Calculated properties

CaHgGe (space group #62) by r²SCAN => volumetric mass density 7.442 g/cm3, mean nearest-neighbour (NN) spacing 2.854 Å, lattice parameter along the a axis 7.580 Å, b-axis lattice constant 4.505 Å, c lattice constant 8.189 Å, min. NN distance for Hg 2.718 Å
LaRu2Si (space group Cmcm) by r²SCAN => maximum distance from Si to its first-shell neighbors 2.503 Å
Ac$_{2}$SiI$_{2}$ (space group #164), lattice parameters set to Ac$_{2}$SiBr$_{2}$ values by rev-vdW-DF2 => Voigt–Reuss–Hill shear modulus 19.58 GPa, Hill-averaged Young's modulus 52.22 GPa, elastic modulus C$_{11}$ 75.03 GPa, elastic modulus C$_{12}$ 40.06 GPa, elastic modulus C$_{13}$ 45.63 GPa, elastic modulus C$_{33}$ 59.67 GPa
O1-NiO$_{2}$ (space group #164), +2.25% [11$\bar{2}$0]/[1$\bar{1}$00] shear strain by r²SCAN+rVV10 (remark: doubtful) => hole effective mass (harmonic mean over directions) 3.080 mₑ